{"compound": "ordered IrPt3Ge0.5Si3.5", "space_group": "Pm, #6", "method": "HSE06 hybrid DFT", "density of states within about 0.4 eV of the Fermi level [states/eV per atom]": 0.160}
{"compound": "Zr6BiSb", "space_group": "Pm-3", "system": "Cd substituting for Bi, 1 in 4", "method": "GGA-PBEsol", "density of states within about 0.4 eV of the Fermi level [states/eV per atom]": 1.290}